| Formula | Symmetry | System | Functional | Remark | Result |
|---|---|---|---|---|---|
| AuAg₂Pt₃Mg₆Ba₃ | Fmm2 | - | GGA-PBEsol | - | mean nearest-neighbour (NN) distance of silver for a coordination number of 5 2.828 Å |
| IrRu | Pmma | (001)-oriented surface, film thickness 18.8 Å | HSE | doubtful | density of states within about 0.2 eV of the Fermi energy 0.807 states/eV per atom |
| Co3CuAu5In6 | P31m | middle pair | HISS | - | density of states within about 0.4 eV of the Fermi energy 0.213 states/eV per atom; degree of spin polarisation around E_F -14.22 %; maximum atom-resolved spin moment 1.999 μ_B |
| molybdenum diarsenide (MoAs₂) | C2/m | (110)-oriented surface, film thickness 6.1 Å | GGA-PBEsol | - | surface energy γ 1.3 J m⁻² |
| ReMo₃S₆Te₂ | Pmm2 | Cl(S) (site 2 of 3), Cl doping level: 16.7% | rev-vdW-DF2 | - | density of states within about 0.4 eV of the Fermi energy 0.267 states/eV per atom |
| Ni₃Ti₂Si₄ | Cmce | - | GGA-PBEsol | - | average volume per atom 12 Å³ per atom |
| PdBaSe₂ | Cmcm | - | GGA-PBEsol | - | ΔE_f -1.2 eV per atom |
| Zn₃Cu₂Hf₃ | P6̄2m | Fe(Cu), 1 out of 6 | r2SCAN+rVV10 | - | density of states within about 0.4 eV of the Fermi energy 0.664 states/eV per atom |